Calculated properties

According to HSE06, CrTi(PO4)3 [P1] has a max abs(m) in Cr atomic spheres of 1.10 μB and a max abs(m) in O atomic spheres of 0.12 μB.
At the HSE06 level, TiTe$_5$ [Cmcm] shows a calculated E$_{gap}$ with SO coupling of 0.00 eV.
At the r2SCAN+U level, K$_2$CoF$_5$ [Pmmm] shows a V$_{zz}$(Co) of 20.5 ×10²¹ V/m², a cobalt electric field gradient (EFG) asymmetry parameter of 0.55, an absolute value of the nuclear quadrupole coupling constant of cobalt of 208 MHz and a highest Co NQR frequency of 43.2 MHz.
At the r2SCAN level, ScIr$_3$B [Pm$\bar{3}$m] shows a density of states at the Fermi energy of 0.42 per eV per atom.
According to r2SCAN, La$_{12}$Zn$_5$In [Immm] has a density of states at the Fermi energy of 1.01 per eV per atom.
At the r2SCAN level, YPdGa [P$\bar{6}$m2] shows a wavelength of the reflectance dip of 400 nm and a reflectance at the local minimum of the reflection spectrum of 28 %.
At the r2SCAN level, PdAg6Au5 [Immm] shows a resistivity–mean free path product along the worst axis of 12.9 ×10⁻¹⁶ Ω m².
At the r2SCAN+rVV10 level, C$_{13}$H$_{15}$ClN$_2$O [P2$_1$] shows a DOS effective mass m$_d$* of the conduction band of 3.9 m_0, a N$_C$ (300 K) of 2e+20 per cm³, a CB1–CB2 separation of 0.16 eV, an effective mass of a hole (m*$_h$) of 11 m_0, a density of states effective mass of holes of 7.7 m_0 and a valence band effective density of states N$_v$ at room temperature of 5.4e+20 per cm³.